First-principles data

Rh2CoSn in #139 by r2SCAN + spin-orbit coupling -> orbital moments (spins along c, Rh) 0.014 μB, orbital moments (spins along a, Rh) 0.021 μB
CdSnAs2(100) [I-42d]/InAs(100) [F-43m] interface, fit 3 by r2SCAN+rVV10 with dielectric-dependent hybrid r2SCAN band edges (remark: not checked against measurements) -> valence offset (film less substrate) 0.06 eV, conduction offset (film less substrate) -0.04 eV
Rh4PdPt4 in #139 by r²SCAN -> field gradient Vzz (Pt) -0.47 ×10²¹ V/m², field gradient's asymmetry (Pt) 0.58
Ba5AgIn2 in #140 by r²SCAN -> field gradient Vzz (Ag) -5.80 ×10²¹ V/m², field gradient Vzz (In) 5.83 ×10²¹ V/m², field gradient's asymmetry (In) 0.14, quadrupole coupling size (In) 109 MHz, highest NQR line (In) 18.1 MHz
Cr2CoIr in #123 by r²SCAN -> field gradient Vzz (Ir) 4.41 ×10²¹ V/m², field gradient's asymmetry (Ir) 0.97, quadrupole coupling size (Ir) 87.1 MHz, highest NQR line (Ir) 49.9 MHz
Bi2WO4(TeO3)2 in #15, Pb(Bi) center, growth conditions most conducive to defect formation by r2SCAN+rVV10 with HSE06 band edges (remark: further charges may be stable) -> formation energy with Fermi level at valence band top (charge +1) 0.31 eV
Cr3SeBr7 in #156 by r2SCAN + spin-orbit coupling -> orbital moments (spins along c, Se) 0.009 μB, orbital moments (spins along a, Se) 0.011 μB
MoSi2N4 on BiTeCl by r2SCAN+rVV10 with HSE06 band edges (remark: unreliable, as it has next to no gap) -> electron barrier from the lower sheet into the upper 2.306 eV